r²SCAN predicts that orthorhombic Mg11Cu4Zn9 intermetallic (No. 65) has an imaginary part of the interband dielectric function at 3 eV of 6.1 and an imaginary part of the interband dielectric function at 5 eV of 2.0.